First-principles data

crystal, space group, system, theory, remark, result
As₂BaLi₄(101̄1) surface, R3̄m, 11.4 Å film, HSE06 hybrid DFT, -, mean nearest-neighbour distance 2.690 Å; film thickness measured between the outermost atomic centers 11.49 Å; shortest interatomic contact 2.529 Å
GaPSbSr₂(100) surface, P2₁/m, 13.9 Å film, r2SCAN meta-GGA, -, mean nearest-neighbour distance 2.654 Å; film thickness measured between the outermost atomic centers 11.92 Å; shortest interatomic contact 2.291 Å
Cu₂SiTe₃(100) surface, Imm2, 8.4 Å film, r2SCAN meta-GGA, -, mean nearest-neighbour distance 2.516 Å; film thickness measured between the outermost atomic centers 6.952 Å; shortest interatomic contact 2.478 Å
FeNi₃(0001) surface, P6₃/mmc, 4.0 Å film, r2SCAN meta-GGA, -, mean nearest-neighbour distance 2.403 Å; film thickness measured between the outermost atomic centers 1.938 Å; shortest interatomic contact 2.403 Å
Ba₂FeO₆Sr(100) surface, I4/m, 5.9 Å film, DFT (PBEsol), -, mean nearest-neighbour distance 2.023 Å; film thickness measured between the outermost atomic centers 4.690 Å; shortest interatomic contact 1.672 Å
CaTe₃Y₂, -, "(010)-oriented film, about 9 Å thick, with Pb for the outermost Ca", DFT (PBEsol), -, mean nearest-neighbour distance 3.006 Å; thickness excluding van der Waals radii 6.690 Å; distance from a substituted site to the nearest host atom in the film 3.172 Å
MgO₆Zn₅(100) surface, C2/m, 19.1 Å film, HSE06 hybrid DFT, -, mean nearest-neighbour distance 2.120 Å; film thickness measured between the outermost atomic centers 17.08 Å; shortest interatomic contact 2.105 Å
SrVO3, P21/m, "(010) surface, 7.9 Å film", HSE06 hybrid DFT, -, mean nearest-neighbour distance 1.898 Å; film thickness measured between the outermost atomic centers 6.210 Å; shortest interatomic contact 1.709 Å
InAlSe2, P-1, "(100) surface, 9.9 Å film", DFT (PBEsol), -, mean nearest-neighbour distance 2.505 Å; film thickness measured between the outermost atomic centers 8.521 Å; shortest interatomic contact 2.264 Å
Fe₂O₆PbSn(010) surface, Pmn2₁, 11.0 Å film, DFT (PBEsol), not the ground state, mean nearest-neighbour distance 1.969 Å; film thickness measured between the outermost atomic centers 9.643 Å; shortest interatomic contact 1.838 Å
AgAu₂Zn(112̄0) surface, R3̄m, 7.2 Å film, r2SCAN meta-GGA, -, mean nearest-neighbour distance 2.668 Å; film thickness measured between the outermost atomic centers 5.806 Å; shortest interatomic contact 2.606 Å
BaCdS2, Pnma, "(001) surface, 20.7 Å film", DFT (PBEsol), -, mean nearest-neighbour distance 2.639 Å; film thickness measured between the outermost atomic centers 19.92 Å; shortest interatomic contact 2.447 Å